{"compound": "amorphous Ga₂O₃ containing an H_i defect", "system": "sample #5, 180 atoms", "method": "r²SCAN + transition-state theory", "remark": "a learned potential made the glass; the activation energy is too high, to judge by measurements", "log D (base 10, D in cm²/s) at 100 °C with E_F pinned at the CBM and trapping in the -1 charge state": -19.0, "log D (base 10, D in cm²/s) at 200 °C with E_F pinned at the CBM and trapping in the -1 charge state": -15.3, "log D (base 10, D in cm²/s) at 300 °C with E_F pinned at the CBM and trapping in the -1 charge state": -12.9}